DFT results

At the DFT-r2SCAN level, an O atom (bonded to 3 In; 3.55 Å from the defect) at an O vacancy holding one H (charge -1; as H on metal; the missing O was bonded to 3 In; nearest metals In at 1.7 Å, In at 1.9 Å, In at 2.2 Å, In at 3.3 Å and In at 3.7 Å) in amorphous oxide of In and Zn in the atomic ratio 2:1 (remark: not checked against measurements; a learned potential made the glass; it may ionize in a larger cell; metals trap two of the electrons, and in HSE06 such forms are almost never as stable as charge +1; without the cell's charged background, about 0.2 eV higher per unit of positive charge; with the core hole its sign may differ) shows an O 1s binding energy shift in the initial-state approximation, relative to the O mean in the pristine film of -0.60 eV and a ΔEB(O 1s, initial state) with respect to the same site in the defect-free cell of -0.18 eV.
At the DFT-r2SCAN level, an O atom (bonded to 3 Ga; to 4 Ga without the defect; 3.60 Å from the defect) at an O vacancy (charge 0; the missing O was bonded to 4 Ga; nearest metals Ga at 2.0 Å, Ga at 2.1 Å, Ga at 2.3 Å, Ga at 2.3 Å and Ga at 3.1 Å) in non-crystalline Ga2O3 (remark: not checked against measurements; a learned potential made the glass; with the core hole its sign may differ) shows an O 1s binding energy shift in the initial-state approximation, relative to the O mean in the pristine film of -0.24 eV and a ΔEB(O 1s, initial state) with respect to the same site in the defect-free cell of 0.10 eV.
At the DFT-r2SCAN level, an O atom (bonded to 2 In and 2 Zn; 2.75 Å from the defect) at an O vacancy with one H 3.7 Å away (charge -1; as H on metal; the missing O was bonded to 4 Zn; the metals nearest to the vacant site are Zn at 1.3 Å, Zn at 1.7 Å, Zn at 1.7 Å, Zn at 2.8 Å and In at 3.3 Å) in amorphous oxide of In and Zn in the atomic ratio 1:3 (remark: not checked against measurements; a learned potential made the glass; it may ionize in a larger cell; metals trap two of the electrons, and in HSE06 such forms are almost never as stable as charge +1; includes a lasting rearrangement of the glass; without the cell's charged background, about 0.2 eV higher per unit of positive charge; with the core hole its sign may differ) shows an O 1s binding energy shift in the initial-state approximation, relative to the O mean in the pristine film of -0.21 eV and a ΔEB(O 1s, initial state) with respect to the same site in the defect-free cell of 0.00 eV.
At the DFT-r2SCAN level, an O atom (bonded to 2 In and 1 Ga; 3.92 Å from the defect) at interstitial H (charge -1; as H on metal; nearest metals In at 1.7 Å, In at 3.0 Å, Ga at 3.1 Å, Ga at 3.3 Å and Ga at 3.6 Å) in In-Ga-Zn oxide (amorphous, 2:3:1 metal atomic ratio) (remark: not checked against measurements; a learned potential made the glass; usually not the lowest form at this charge; without the cell's charged background, about 0.2 eV higher per unit of positive charge; with the core hole its sign may differ) shows an O 1s binding energy shift in the initial-state approximation, relative to the O mean in the pristine film of 0.49 eV and a ΔEB(O 1s, initial state) with respect to the same site in the defect-free cell of 0.07 eV.
According to DFT-r2SCAN, an O atom (neighbours Ga at 1.88 Å (which has 4 O), Ga at 1.91 Å (5 O), Ga at 2.07 Å (5 O)) in amorphous In-Ga oxide (In:Ga = 1:5) (defect-free, quenched sample 3) (remark: not checked against measurements; a learned potential made the glass) has an O 1s binding energy shift in the initial-state approximation, relative to the O mean in the pristine film of 0.05 eV.
At the DFT-r2SCAN level, an O atom (bonded to 1 In, 2 Ga and 1 Zn; 3.69 Å from the defect) at an O vacancy with one H 2.4 Å away (charge -1; as H on metal; the missing O was bonded to 1 Ga and 2 Zn; the metals nearest to the vacant site are Zn at 1.5 Å, Ga at 1.6 Å, Zn at 1.6 Å, Zn at 3.5 Å and Ga at 3.6 Å) in reduced-density amorphous InGaZnO4 (ρ = 5.24 g cm⁻³) (remark: not checked against measurements; a learned potential made the glass; metals trap two of the electrons, and in HSE06 such forms are almost never as stable as charge +1; without the cell's charged background, about 0.2 eV higher per unit of positive charge; with the core hole its sign may differ) shows an O 1s binding energy shift in the initial-state approximation, relative to the O mean in the pristine film of -0.21 eV and a ΔEB(O 1s, initial state) with respect to the same site in the defect-free cell of -0.06 eV.
At the DFT-r2SCAN level, an O atom (bonded to 3 Ga; 2.18 Å from the defect) at interstitial H (charge -1; as a hydroxyl; nearest metals Ga at 2.4 Å, Zn at 2.4 Å, In at 2.7 Å, Ga at 3.0 Å and Ga at 3.0 Å) in In-Ga-Zn oxide (amorphous, 1:3:2 metal atomic ratio) (remark: not checked against measurements; a learned potential made the glass; metals trap two of the electrons, and in HSE06 such forms are almost never as stable as charge +1; without the cell's charged background, about 0.2 eV higher per unit of positive charge; with the core hole its sign may differ) shows an O 1s binding energy shift in the initial-state approximation, relative to the O mean in the pristine film of 0.85 eV and a ΔEB(O 1s, initial state) with respect to the same site in the defect-free cell of 0.22 eV.
At the DFT-r2SCAN level, an O atom (bonded to 1 In and 3 Ga; 3.76 Å from the defect) at an O vacancy with one H 2.6 Å away (charge -1; as H on metal; the missing O was bonded to 1 In and 2 Ga; the metals nearest to the vacant site are Ga at 1.4 Å, In at 1.9 Å, Ga at 2.1 Å, Zn at 3.1 Å and Ga at 3.4 Å) in In-Ga-Zn oxide (amorphous, 1:4:1 metal atomic ratio) (remark: not checked against measurements; a learned potential made the glass; metals trap two of the electrons, and in HSE06 such forms are almost never as stable as charge +1; without the cell's charged background, about 0.2 eV higher per unit of positive charge; with the core hole its sign may differ) shows an O 1s binding energy shift in the initial-state approximation, relative to the O mean in the pristine film of 0.29 eV and a ΔEB(O 1s, initial state) with respect to the same site in the defect-free cell of -0.01 eV.
According to DFT-r2SCAN, an O atom (neighbours Zn at 1.88 Å (which has 3 O), In at 2.07 Å (5 O), In at 2.15 Å (5 O), Zn at 2.22 Å (5 O)) in In-Ga-Zn oxide (amorphous, 2:1:3 metal atomic ratio) (non-defective cell, melt-quench realization 3) (remark: not checked against measurements; a learned potential made the glass) has an O 1s binding energy shift in the initial-state approximation, relative to the O mean in the pristine film of 0.32 eV.
At the DFT-r2SCAN level, an O atom (bonded to 3 Ga; 3.54 Å from the defect) at interstitial H (charge +1; as a hydroxyl; nearest metals Zn at 2.5 Å, Ga at 2.5 Å, Zn at 2.6 Å, Zn at 2.9 Å and Zn at 3.1 Å) in amorphous oxide of Ga and Zn in the atomic ratio 1:2 (remark: not checked against measurements; a learned potential made the glass; without the cell's charged background, about 0.2 eV higher per unit of positive charge; with the core hole its sign may differ) shows an O 1s binding energy shift in the initial-state approximation, relative to the O mean in the pristine film of 0.95 eV and a ΔEB(O 1s, initial state) with respect to the same site in the defect-free cell of 0.04 eV.
According to DFT-r2SCAN, an O atom (bonded to 3 In; to 4 In without the defect; 2.70 Å from the defect) at an O vacancy holding two H (charge +2; as one H on metal and a hydroxyl; the missing O was bonded to 2 In and 1 Zn; nearest metals Zn at 1.9 Å, In at 2.3 Å, In at 2.5 Å, Zn at 2.7 Å and In at 3.4 Å) in amorphous oxide of In and Zn in the atomic ratio 5:1 (remark: not checked against measurements; a learned potential made the glass; without the cell's charged background, about 0.2 eV higher per unit of positive charge; with the core hole its sign may differ) has an O 1s binding energy shift in the initial-state approximation, relative to the O mean in the pristine film of -0.16 eV and a ΔEB(O 1s, initial state) with respect to the same site in the defect-free cell of -0.13 eV.
At the DFT-r2SCAN level, an O atom (bonded to 2 Ga and 2 Zn; 3.35 Å from the defect) at interstitial H (charge +1; as a hydroxyl; nearest metals Zn at 2.4 Å, Zn at 2.4 Å, Zn at 2.6 Å, Ga at 2.8 Å and Zn at 2.8 Å) in amorphous In-Ga-Zn oxide (In:Ga:Zn = 1:3:6) (remark: not checked against measurements; a learned potential made the glass; includes a lasting rearrangement of the glass; without the cell's charged background, about 0.2 eV higher per unit of positive charge; with the core hole its sign may differ) shows an O 1s binding energy shift in the initial-state approximation, relative to the O mean in the pristine film of 0.08 eV and a ΔEB(O 1s, initial state) with respect to the same site in the defect-free cell of 0.13 eV.
According to DFT-r2SCAN, an O atom (bonded to 3 Ga and 1 Zn; to 2 Ga and 1 Zn without the defect; 3.43 Å from the defect) at interstitial H (charge -1; as a hydroxyl; nearest metals Ga at 2.4 Å, Ga at 2.4 Å, Ga at 2.6 Å, Ga at 2.9 Å and Ga at 3.0 Å) in amorphous oxide of Ga and Zn in the atomic ratio 2:1 (remark: not checked against measurements; a learned potential made the glass; metals trap two of the electrons; includes a lasting rearrangement of the glass; without the cell's charged background, about 0.2 eV higher per unit of positive charge; with the core hole its sign may differ) has an O 1s binding energy shift in the initial-state approximation, relative to the O mean in the pristine film of -0.07 eV and a ΔEB(O 1s, initial state) with respect to the same site in the defect-free cell of -0.16 eV.
At the DFT-r2SCAN level, an O atom (bonded to 1 In and 3 Zn; to 1 In and 2 Zn without the defect; 3.02 Å from the defect) at an O vacancy (charge 0; the missing O was bonded to 1 In and 3 Zn; nearest metals In at 1.5 Å, Zn at 1.9 Å, Zn at 2.2 Å, Zn at 2.9 Å and Zn at 3.3 Å) in amorphous oxide of In and Zn in the atomic ratio 1:1 (remark: not checked against measurements; a learned potential made the glass; with the core hole its sign may differ) shows an O 1s binding energy shift in the initial-state approximation, relative to the O mean in the pristine film of 0.45 eV and a ΔEB(O 1s, initial state) with respect to the same site in the defect-free cell of 0.49 eV.
At the DFT-r2SCAN level, an O atom (bonded to 1 In and 2 Zn; 3.64 Å from the defect) at interstitial H (charge -1; as a hydroxyl; nearest metals Zn at 2.4 Å, Zn at 2.5 Å, Zn at 2.7 Å, Zn at 2.8 Å and In at 2.8 Å) in amorphous oxide of In and Zn in the atomic ratio 1:5 (remark: not checked against measurements; a learned potential made the glass; it may ionize in a larger cell; metals trap two of the electrons, and in HSE06 such forms are almost never as stable as charge +1; includes a lasting rearrangement of the glass; without the cell's charged background, about 0.2 eV higher per unit of positive charge; with the core hole its sign may differ) shows an O 1s binding energy shift in the initial-state approximation, relative to the O mean in the pristine film of -0.06 eV and a ΔEB(O 1s, initial state) with respect to the same site in the defect-free cell of 0.05 eV.
At the DFT-r2SCAN level, an O atom (bonded to 3 In and 1 Ga; 2.98 Å from the defect) at an O vacancy holding one H (charge -1; as H on metal; the missing O was bonded to 2 In and 2 Ga; nearest metals Ga at 1.8 Å, In at 2.3 Å, In at 2.6 Å, Ga at 3.4 Å and Ga at 3.5 Å) in amorphous oxide of In and Ga in the atomic ratio 3:1 (remark: not checked against measurements; a learned potential made the glass; the structure isn't a minimum in HSE06; it may ionize in a larger cell; metals trap two of the electrons, and in HSE06 such forms are almost never as stable as charge +1; includes a lasting rearrangement of the glass; without the cell's charged background, about 0.2 eV higher per unit of positive charge; with the core hole its sign may differ) shows an O 1s binding energy shift in the initial-state approximation, relative to the O mean in the pristine film of 0.13 eV and a ΔEB(O 1s, initial state) with respect to the same site in the defect-free cell of -0.09 eV.
At the DFT-r2SCAN level, an O atom (bonded to 1 In, 1 Ga and 2 Zn; 2.94 Å from the defect) at an O vacancy (charge +2; the missing O was bonded to 4 Zn; nearest metals Zn at 1.9 Å, Zn at 2.2 Å, Zn at 2.4 Å, Zn at 2.7 Å and Zn at 2.9 Å) in In-Ga-Zn oxide (amorphous, 1:1:2 metal atomic ratio) (remark: not checked against measurements; a learned potential made the glass; without the cell's charged background, about 0.2 eV higher per unit of positive charge; with the core hole its sign may differ) shows an O 1s binding energy shift in the initial-state approximation, relative to the O mean in the pristine film of 0.16 eV and a ΔEB(O 1s, initial state) with respect to the same site in the defect-free cell of -0.16 eV.
At the DFT-r2SCAN level, an O atom (bonded to 2 In, 1 Ga and 1 Zn; 2.78 Å from the defect) at an O vacancy (charge +2; the missing O was bonded to 1 In and 2 Ga; nearest metals Ga at 1.7 Å, Ga at 2.2 Å, In at 2.3 Å, Zn at 3.1 Å and In at 3.3 Å) in In-Ga-Zn oxide (amorphous, 2:1:1 metal atomic ratio) (remark: not checked against measurements; a learned potential made the glass; includes a lasting rearrangement of the glass; without the cell's charged background, about 0.2 eV higher per unit of positive charge; with the core hole its sign may differ) shows an O 1s binding energy shift in the initial-state approximation, relative to the O mean in the pristine film of 0.40 eV and a ΔEB(O 1s, initial state) with respect to the same site in the defect-free cell of 0.16 eV.
According to DFT-r2SCAN, an O atom (bonded to 1 In, 1 Ga and 1 Zn; 3.44 Å from the defect) at an O vacancy holding one H (charge -1; as H on metal; the missing O was bonded to 2 In, 1 Ga and 1 Zn; nearest metals Ga at 2.1 Å, In at 2.1 Å, Zn at 2.5 Å, In at 2.5 Å and In at 3.6 Å) in In-Ga-Zn oxide (amorphous, 3:2:1 metal atomic ratio) (remark: not checked against measurements; a learned potential made the glass; metals trap two of the electrons, and in HSE06 such forms are almost never as stable as charge +1; includes a lasting rearrangement of the glass; without the cell's charged background, about 0.2 eV higher per unit of positive charge; with the core hole its sign may differ) has an O 1s binding energy shift in the initial-state approximation, relative to the O mean in the pristine film of -0.21 eV and a ΔEB(O 1s, initial state) with respect to the same site in the defect-free cell of -0.09 eV.
At the DFT-r2SCAN level, an O atom (bonded to 2 In and 2 Zn; 2.71 Å from the defect) at an O vacancy holding one H (charge +1; as H on metal; the missing O was bonded to 4 Zn; nearest metals Zn at 1.9 Å, Zn at 1.9 Å, Zn at 2.0 Å, Zn at 2.5 Å and Zn at 3.5 Å) in amorphous oxide of In and Zn in the atomic ratio 1:2 (remark: not checked against measurements; a learned potential made the glass; without the cell's charged background, about 0.2 eV higher per unit of positive charge; with the core hole its sign may differ) shows an O 1s binding energy shift in the initial-state approximation, relative to the O mean in the pristine film of 0.21 eV and a ΔEB(O 1s, initial state) with respect to the same site in the defect-free cell of 0.17 eV.
According to PBEsol on HSE06 geometries, the model's only O atom bonded to two Hf, one In and one Zn in the amorphous HfO2 in a stack of a-HfO2/a-InGaZn4O7 stack (remark: atoms' shifts narrowly missed their lab check; one small model of the interface) has an initial-state O 1s BE shift vs. the mean BE inside a-HfO2 of 0.43 eV.
At the DFT-r2SCAN level, an O atom (bonded to 1 In and 2 Zn; 2.97 Å from the defect) at an O vacancy (charge 0; the missing O was bonded to 2 In and 1 Ga; nearest metals In at 1.3 Å, In at 1.9 Å, Ga at 2.6 Å, Zn at 3.1 Å and In at 3.9 Å) in In-Ga-Zn oxide (amorphous, 4:1:1 metal atomic ratio) (remark: not checked against measurements; a learned potential made the glass; with the core hole its sign may differ) shows an O 1s binding energy shift in the initial-state approximation, relative to the O mean in the pristine film of -0.41 eV and a ΔEB(O 1s, initial state) with respect to the same site in the defect-free cell of -0.02 eV.
According to DFT-r2SCAN, an O atom (bonded to 1 Ga and 2 Zn; 3.05 Å from the defect) at interstitial H (charge -1; as H on metal; nearest metals Zn at 1.6 Å, Zn at 1.8 Å, Ga at 3.1 Å, Ga at 3.1 Å and Zn at 3.3 Å) in amorphous oxide of Ga and Zn in the atomic ratio 1:1 (remark: not checked against measurements; a learned potential made the glass; usually not the lowest form at this charge; without the cell's charged background, about 0.2 eV higher per unit of positive charge; with the core hole its sign may differ) has an O 1s binding energy shift in the initial-state approximation, relative to the O mean in the pristine film of -0.63 eV and a ΔEB(O 1s, initial state) with respect to the same site in the defect-free cell of -0.17 eV.
At the DFT-r2SCAN level, an O atom (bonded to 2 In and 1 Zn; 3.59 Å from the defect) at interstitial H (charge -1; as H on metal; nearest metals Zn at 1.7 Å, Zn at 1.8 Å, In at 3.0 Å, Ga at 3.0 Å and In at 3.2 Å) in In-Ga-Zn oxide (amorphous, 2:1:2 metal atomic ratio) (remark: not checked against measurements; a learned potential made the glass; usually not the lowest form at this charge; without the cell's charged background, about 0.2 eV higher per unit of positive charge; with the core hole its sign may differ) shows an O 1s binding energy shift in the initial-state approximation, relative to the O mean in the pristine film of -0.71 eV and a ΔEB(O 1s, initial state) with respect to the same site in the defect-free cell of -0.04 eV.
According to DFT-r2SCAN, an O atom (bonded to 3 In; 3.28 Å from the defect) at interstitial H (charge +1; as a hydroxyl; nearest metals In at 2.6 Å, In at 2.7 Å, In at 2.7 Å, In at 2.9 Å and In at 2.9 Å) in non-crystalline In2O3 (remark: not checked against measurements; a learned potential made the glass; without the cell's charged background, about 0.2 eV higher per unit of positive charge; with the core hole its sign may differ) has an O 1s binding energy shift in the initial-state approximation, relative to the O mean in the pristine film of -0.29 eV and a ΔEB(O 1s, initial state) with respect to the same site in the defect-free cell of 0.06 eV.
According to DFT-r2SCAN, an O atom (bonded to 2 Ga and 1 Zn; 3.37 Å from the defect) at interstitial H (charge -1; as H on metal; nearest metals Ga at 1.5 Å, Zn at 2.3 Å, Ga at 3.1 Å, Ga at 3.2 Å and Ga at 3.2 Å) in In-Ga-Zn oxide (amorphous, 1:2:1 metal atomic ratio) (remark: not checked against measurements; a learned potential made the glass; usually not the lowest form at this charge; without the cell's charged background, about 0.2 eV higher per unit of positive charge; with the core hole its sign may differ) has an O 1s binding energy shift in the initial-state approximation, relative to the O mean in the pristine film of 0.17 eV and a ΔEB(O 1s, initial state) with respect to the same site in the defect-free cell of 0.29 eV.
At the DFT-r2SCAN level, an O atom (bonded to 1 In, 1 Ga and 1 Zn; 3.82 Å from the defect) at interstitial H (charge +1; as a hydroxyl; nearest metals In at 2.3 Å, In at 2.6 Å, In at 2.7 Å, In at 2.9 Å and In at 3.3 Å) in In-Ga-Zn oxide (amorphous, 3:1:1 metal atomic ratio) (remark: not checked against measurements; a learned potential made the glass; includes a lasting rearrangement of the glass; without the cell's charged background, about 0.2 eV higher per unit of positive charge; with the core hole its sign may differ) shows an O 1s binding energy shift in the initial-state approximation, relative to the O mean in the pristine film of -0.20 eV and a ΔEB(O 1s, initial state) with respect to the same site in the defect-free cell of -0.03 eV.
According to DFT-r2SCAN, an O atom (bonded to 3 Ga; 2.72 Å from the defect) at interstitial H (charge +1; as a hydroxyl; nearest metals Ga at 2.3 Å, Ga at 2.4 Å, Ga at 2.7 Å, Ga at 2.9 Å and Ga at 3.1 Å) in amorphous Ga-Zn oxide (Ga:Zn = 5:1) (remark: not checked against measurements; a learned potential made the glass; without the cell's charged background, about 0.2 eV higher per unit of positive charge; with the core hole its sign may differ) has an O 1s binding energy shift in the initial-state approximation, relative to the O mean in the pristine film of -0.11 eV and a ΔEB(O 1s, initial state) with respect to the same site in the defect-free cell of 0.01 eV.
At the DFT-r2SCAN level, an O atom (bonded to 3 In; 3.39 Å from the defect) at an O vacancy (charge +2; the missing O was bonded to 3 In and 1 Ga; nearest metals In at 2.3 Å, In at 2.3 Å, Ga at 2.5 Å, In at 2.9 Å and Ga at 3.6 Å) in amorphous In-Ga oxide (In:Ga = 1:2) (remark: not checked against measurements; a learned potential made the glass; includes a lasting rearrangement of the glass; without the cell's charged background, about 0.2 eV higher per unit of positive charge; with the core hole its sign may differ) shows an O 1s binding energy shift in the initial-state approximation, relative to the O mean in the pristine film of 0.11 eV and a ΔEB(O 1s, initial state) with respect to the same site in the defect-free cell of 0.15 eV.
According to DFT-r2SCAN, an O atom (bonded to 3 In; 2.83 Å from the defect) at interstitial H (charge -1; as a hydroxyl; nearest metals Ga at 2.6 Å, In at 2.7 Å, In at 2.7 Å, Zn at 2.8 Å and Zn at 2.8 Å) in In-Ga-Zn oxide (amorphous, 3:1:2 metal atomic ratio) (remark: not checked against measurements; a learned potential made the glass; metals trap two of the electrons, and in HSE06 such forms are almost never as stable as charge +1; includes a lasting rearrangement of the glass; without the cell's charged background, about 0.2 eV higher per unit of positive charge; with the core hole its sign may differ) has an O 1s binding energy shift in the initial-state approximation, relative to the O mean in the pristine film of -0.20 eV and a ΔEB(O 1s, initial state) with respect to the same site in the defect-free cell of -0.20 eV.
At the DFT-r2SCAN level, an O atom (bonded to 1 In and 2 Zn; 2.65 Å from the defect) at an O vacancy holding one H (charge -1; as H on metal; the missing O was bonded to 2 In and 1 Ga; nearest metals Ga at 1.6 Å, In at 1.7 Å, In at 2.4 Å, Zn at 3.3 Å and Zn at 3.7 Å) in In-Ga-Zn oxide (amorphous, 5:1:6 metal atomic ratio) (remark: not checked against measurements; a learned potential made the glass; it may ionize in a larger cell; metals trap two of the electrons, and in HSE06 such forms are almost never as stable as charge +1; without the cell's charged background, about 0.2 eV higher per unit of positive charge; with the core hole its sign may differ) shows an O 1s binding energy shift in the initial-state approximation, relative to the O mean in the pristine film of -0.02 eV and a ΔEB(O 1s, initial state) with respect to the same site in the defect-free cell of -0.18 eV.
At the DFT-r2SCAN level, an O atom (neighbours In at 2.05 Å (which has 5 O), In at 2.09 Å (6 O), In at 2.10 Å (4 O); 2.18 Å from the defect) at an O vacancy (charge +2; the missing O was bonded to 4 In; nearest metals In at 2.2 Å, In at 2.4 Å, In at 2.7 Å, In at 2.8 Å and In at 3.5 Å) in In-Ga-Zn oxide (amorphous, 10:1:1 metal atomic ratio) (remark: not checked against measurements; a learned potential made the glass; without the cell's charged background, about 0.2 eV higher per unit of positive charge; with the core hole its sign may differ) shows an O 1s binding energy shift in the initial-state approximation, relative to the O mean in the pristine film of 0.13 eV and a ΔEB(O 1s, initial state) with respect to the same site in the defect-free cell of 0.59 eV.